Calculated properties

rev-vdW-DF2//r2SCAN+rVV10 run on bare Cu(111), reaction HfCp(NMe2)3 → Hf(C5H5)(NMe2)2* + NMe2* (HfCp(NMe2)3 = (cyclopentadienyl)tris(dimethylamido)hafnium) at a full inhibitor layer of CF3COOH (bound by CF3COOH → C2O2F3* + ½ H2; 6.1 per nm²), less one molecule per cell,, 1.48 nm² cell (remark: not checked against measurements; a surface atom is drawn up, over an unknown barrier; from a constrained structure, not a true saddle; the adsorbed precursor is ionized, so this holds only at about one per cell; the inhibitors move aside, over an unknown barrier) finished: activation barrier (from the adsorbed state) = 1.75 eV
DFT (r2SCAN) run on cubic rhodium in Fm-3m, cubic, unsupported (111) film with a thickness of 0.22 nm, made, 1 ML, T = 300 K, I ∥ [1-21] (remark: not checked against measurements; magnetic here, unlike the bulk, perhaps spuriously) finished: ballistic conductance per width = 9.07 G₀/nm, ballistic conductance per cross-sectional area = 3.20 ×10¹⁵ S/m², ratio to the bulk's ballistic conductance per area = 1.39, ratio to the bulk's conductivity (at the same constant relaxation time) = 1.48, share of the ballistic conductance in the majority spin channel = 29 %
scalar-relativistic r2SCAN run on single gas-phase pair of neutral Co and Tl atoms, lowest electronic state found, unrestricted calculation finished: expectation value of S² (0.8 Å apart) = 2.01, expectation value of S² (0.9 Å apart) = 2.02, expectation value of S² (1 Å apart) = 2.02, expectation value of S² (1.1 Å apart) = 2.01, expectation value of S² (1.2 Å apart) = 2.13, expectation value of S² (1.3 Å apart) = 0.00
r2SCAN-D4//ωB97X-D3(BJ) run on gas-phase dissociative ionization e⁻ + ZrCp2Me2 → ZrCp2Me + CH3⁺ + 2 e⁻ (remark: not checked against measurements) finished: thermochemical threshold energy at 0 K = 12.57 eV
TASK on r2SCAN+rVV10 geometries run on hexagonal MoSe2 (2H, P63/mmc) with 12.5% Re occupancy of the Mo site (2.0×10²¹ Re atoms/cm³), periodically doped bulk layered solid, neutral dopants, cell held at the pristine r2SCAN+rVV10 size and shape, no spin-orbit interaction (remark: not checked against measurements) finished: shift on doping of the lowest level into which the conduction band edge splits (minority spin) = -0.214 eV, spectral weight of the lowest level into which the conduction band edge splits (minority spin) = 14 %, shift on doping of the second-lowest level into which the conduction band edge splits (minority spin) = -0.054 eV, spectral weight of the second-lowest level into which the conduction band edge splits (minority spin) = 70 %
ωB97X-D3(BJ) run on homogeneous gas reaction HfI4 + SiH2 → Hf(SiH2I)I3 (bond insertion) (remark: the bond is only partly broken in the product) finished: Hirshfeld charge on the Hf in the product = 0.32 e, Hirshfeld charge on the Si in the product = 0.14 e
transition-state theory on r2SCAN+rVV10 run on otherwise clean Si(001)-2×1, strained by +3.0% in its plane, reaction SiH2Cl* → SiH2* + Cl* (decomposition of an adsorbed fragment; the group's Cl moves to a surface Si atom that is three or more bonds from its site, and its Si atom bonds to a surface Si atom that is two bonds from its site) at the two atoms of one dimer (Si-SiH2Cl and Si-Cl), 2.51 nm² cell (remark: this method missed its lab check on barriers; a bare dimer is flat rather than buckled in some state; on this stretched face a flat dimer may be lower; the path was followed in a higher electronic state) finished: log10 of the rate constant of crossing the barrier in s⁻¹ (from an intermediate, 400 °C) = 5.8, log10 of the rate constant of crossing the barrier in s⁻¹ (from an intermediate, 600 °C) = 7.2, log10 of the rate constant of crossing the barrier in s⁻¹ (from an intermediate, 800 °C) = 8.1, log10 of the rate constant of crossing the barrier in s⁻¹ (from an intermediate, 1000 °C) = 8.7
ωB97X-D3(BJ) run on the gas-phase silylation Rh(CH2CHCH2)(CO)2 + Si2H6 → Rh(SiH3)(CO)2 + SiH3CH2CHCH2 finished: reaction entropy at 298 K and 1 bar = 40.6 J/(mol K), zero-point contribution to the reaction enthalpy = -0.1 kJ/mol